Calculated properties

- WMo5N3 (space group P3m1), biaxial ε_∥ = +1%, (0001) plane: r²SCAN mean atomic volume 12.1 A^3/atom
- Zn2GeO4 (space group I-42d): MACE-MPA-0 (machine-learned potential) ΔE_f -1.70 eV atom⁻¹